{"formula": "gas-phase DEA pathway of IrO(OH)2 with IrO(OH)⁻ as the ionic fragment and OH as the neutral fragment", "xc": "B2GP-PLYP-D3(BJ)//ωB97X-D3(BJ)", "remark": "not checked against measurements", "thermodynamic threshold (T = 0 K) [eV]": 1.03}
{"formula": "electron-induced loss of a singly charged hydrogen cation from gas-phase RhH(PF3)4 leaving neutral Rh(PF3)4 and 2 free electrons", "xc": "r²SCAN-D4//ωB97X-D3(BJ)", "remark": "not checked against measurements", "thermodynamic threshold (T = 0 K) [eV]": 16.73}
{"formula": "gas-phase ion-pair formation e⁻ + ZnMe(NCO) → ZnMe⁺ + NCO⁻ + e⁻", "xc": "ωB97M-V//ωB97X-D3(BJ)", "remark": "not checked against measurements", "thermodynamic threshold (T = 0 K) [eV]": 8.37}
{"formula": "GeFCl2⁺ + Cl + 2e⁻ channel in electron ionization of gaseous GeFCl3", "xc": "PBE0-D3(BJ)//ωB97X-D3(BJ)", "remark": "not checked against measurements", "thermodynamic threshold (T = 0 K) [eV]": 12.72}